{"compound": "NiV2O6", "space_group": "Amm2, No. 38", "method": "PBEsol+U", "remark": "doubtful", "hole effective mass (harmonic mean over directions) [m₀]": 2.093}
{"compound": "HfSn2S4Se2", "space_group": "C2/m, No. 12", "method": "HSE12s", "remark": "doubtful", "hole effective mass (harmonic mean over directions) [m₀]": 0.698}
{"compound": "Sr2Ca2Bi2S", "space_group": "Fmmm, No. 69", "method": "r²SCAN", "hole effective mass (harmonic mean over directions) [m₀]": 0.280}
{"compound": "PtSiS", "space_group": "Pca21, No. 29", "method": "r²SCAN", "hole effective mass (harmonic mean over directions) [m₀]": 0.405, "G_VRH [GPa]": 90.85, "Hill Young's modulus EH [GPa]": 228.3, "VRH Poisson's ratio": 0.256, "polycrystalline longitudinal sound velocity [km/s]": 5.662}
{"compound": "LiAgGa2S4", "space_group": "I-4, No. 82", "method": "GGA-PBEsol", "hole effective mass (harmonic mean over directions) [m₀]": 0.665, "G_VRH [GPa]": 22.34, "Hill Young's modulus EH [GPa]": 59.35, "C11 [GPa]": 77.67, "C12 [GPa]": 46.09, "C13 [GPa]": 49.40}
{"compound": "ScIn3AlN5", "space_group": "Imm2, No. 44", "method": "GGA-PBEsol", "hole effective mass (harmonic mean over directions) [m₀]": 0.691, "G_VRH [GPa]": 54.92, "Hill Young's modulus EH [GPa]": 147.0, "VRH Poisson's ratio": 0.338, "polycrystalline longitudinal sound velocity [km/s]": 6.253}
{"compound": "In2Cu2Hf2Se5S", "space_group": "Pm, No. 6", "method": "r²SCAN", "hole effective mass (harmonic mean over directions) [m₀]": 0.340, "mixing energy relative to InCuHfSe3 and InCuHfS3 in the P21/m structure [meV atom⁻¹]": 2.810}
{"compound": "La4H8Br3Cl", "space_group": "Pm, No. 6", "method": "rev-vdW-DF2", "hole effective mass (harmonic mean over directions) [m₀]": 0.586, "mixing energy relative to LaH2Br and LaH2Cl in the R-3m structure [meV atom⁻¹]": 0.651}
{"compound": "GeBiSbTe4", "space_group": "Cm, No. 8", "method": "LDA", "hole effective mass (harmonic mean over directions) [m₀]": 0.241}
{"compound": "Cu2MnSiS4", "space_group": "I-42m, No. 121", "method": "r²SCAN", "hole effective mass (harmonic mean over directions) [m₀]": 0.589, "G_VRH [GPa]": 31.12, "Hill Young's modulus EH [GPa]": 83.01, "C11 [GPa]": 111.9, "C12 [GPa]": 75.48, "C13 [GPa]": 67.65}
{"compound": "SnSi3As4S4", "space_group": "P1", "method": "rev-vdW-DF2", "hole effective mass (harmonic mean over directions) [m₀]": 1.039}
{"compound": "TiMnIrSn", "space_group": "F-43m, No. 216", "method": "MGGAC", "hole effective mass (harmonic mean over directions) [m₀]": 0.419}
{"compound": "MgIn2SiN4", "space_group": "I-42m, No. 121", "method": "r²SCAN", "remark": "doubtful", "hole effective mass (harmonic mean over directions) [m₀]": 1.137}
{"compound": "AlAsSiS", "space_group": "P3m1", "method": "r2SCAN+D3(BJ)", "hole effective mass (harmonic mean over directions) [m₀]": 0.498}
{"compound": "Bi3GaO6", "space_group": "P21/c, No. 14", "method": "HSE", "remark": "doubtful", "hole effective mass (harmonic mean over directions) [m₀]": 2.070}
{"compound": "Al2BPAs2", "space_group": "P3m1, No. 156", "method": "vdW-DF", "hole effective mass (harmonic mean over directions) [m₀]": 0.269}
{"compound": "Sn3Pt2S10", "space_group": "C2/m, No. 12", "method": "r2SCAN+rVV10", "hole effective mass (harmonic mean over directions) [m₀]": 1.449}
{"compound": "Ca4GeTe5", "space_group": "I4", "method": "r²SCAN", "hole effective mass (harmonic mean over directions) [m₀]": 0.728}
{"compound": "Cu2ZrS3", "space_group": "C2/m, No. 12", "method": "r²SCAN", "remark": "doubtful", "hole effective mass (harmonic mean over directions) [m₀]": 1.078}
{"compound": "Hf2Pt2GaBi", "space_group": "I-42d, No. 122", "method": "WC", "hole effective mass (harmonic mean over directions) [m₀]": 0.379}
{"compound": "Cd4ZnS4Se", "space_group": "R3m, No. 160", "method": "LDA", "hole effective mass (harmonic mean over directions) [m₀]": 0.217}
{"compound": "Cs2Rb2K4PdPt3Te8", "space_group": "P1, No. 1", "method": "SCAN+rVV10", "remark": "doubtful", "hole effective mass (harmonic mean over directions) [m₀]": 0.948}
{"compound": "CaPb2Te3", "space_group": "Immm, No. 71", "method": "r²SCAN", "hole effective mass (harmonic mean over directions) [m₀]": 0.183}
{"compound": "ordered In0.75Ga0.25Se", "space_group": "Pm, No. 6", "system": "2D form, layer count 1", "method": "LDA", "remark": "doubtful", "hole effective mass (harmonic mean over directions) [m₀]": 5.014}